Calculated properties

monoclinic V2Ni2O7 in C2/c by hybrid DFT (HSE06) (remark: not the ground state) -> calculated bandgap 3.5 eV